Simulation summary

the reaction Al(Me-amd)Cl* → Al(Me-amd)* + Cl* on Al/Cu-terminated η2-CuAl(001) (axes b < c < a) (Me-amd: N,N'-dimethylacetamidinate) was studied in rev-vdW-DF2 (remark: this method missed its lab check), where its barrier height from the adsorbed reactant to the transition state equals 1.22 eV.
CH$_{3}$NC(CH$_{3}$)O* dissociation to CH$_{3}$C(O)NCH$_{2}$* + H* at the (111) surface of copper was studied in rev-vdW-DF2 (remark: this method missed its lab check), where its barrier height from the adsorbed reactant to the transition state equals 1.40 eV.
Within r2SCAN+rVV10//rev-vdW-DF2, the reaction Rh(MeCp)(chd)* → Rh(cyclo[CH2CHCHCHCHCH])(MeCp)* + H* on Rh(111) precovered with 10.2 H per nm² (1.57 nm² cell, chd: 1,3-cyclohexadiene) (remark: the same calculation in rev-vdW-DF2 missed its lab check on clean surfaces' barriers; the slab's lower magnetic state isn't used) is found to have a barrier height from the adsorbed reactant to the transition state of 0.79 eV and a transition-state energy relative to that on the clean surface, both referenced to the gas phase of 0.14 eV.
Within r2SCAN+rVV10//rev-vdW-DF2, the reaction AlH2(Cp)* → AlH(Cp)* + H* on Al/Cu-terminated θ-CuAl2(101) (remark: the same calculation in rev-vdW-DF2 missed its lab check; an earlier saddle may be higher) is found to have a barrier height from the adsorbed reactant to the transition state of 0.02 eV and a saddle-point energy with respect to the gaseous reactant of -1.79 eV.